[HSE] anorthite (CaAl₂Si₂O₈) [P1̄], vacant oxygen site (VO), site 2i at 0.01 0.07 0.33 (remark: further charges may be stable): transition level (+2/0) above E_v = 2.89 eV, transition level (+2/0) below E_c = 3.84 eV
[r2SCAN with HSE06 band edges] layered perovskite Sr₂TiO₄, fluorine incorporated on the oxygen sublattice (FO), site 4e at 0 0 0.16 (remark: Its formation energy is below zero at every Fermi level, so either the crystal takes up this defect in bulk, or a competing phase that would limit it isn't listed): donor level (+1/0) above E_v = 3.52 eV, donor level (+1/0) below E_c = 0.00 eV
[r2SCAN+rVV10 with HSE06 band edges] ordered Cd₀.₈Zn₀.₂Te [R3m], fluorine incorporated on the tellurium sublattice (FTe), site 3a at 0 0 0.15: transition level (+1/−1) above E_v = 1.22 eV, transition level (+1/−1) below E_c = 0.35 eV
[r2SCAN with HSE06 band edges] LiSi₂N₃ [Cmc2₁], silicon-on-nitrogen antisite defect (SiN), site 4a at 0 0.23 0.57 (remark: further charges may be stable): triple donor level (+3/+2) above E_v = 0.72 eV, triple donor level (+3/+2) below E_c = 5.79 eV, double donor level (+2/+1) above E_v = 1.99 eV, double donor level (+2/+1) below E_c = 4.52 eV, donor level (+1/0) above E_v = 2.07 eV, donor level (+1/0) below E_c = 4.43 eV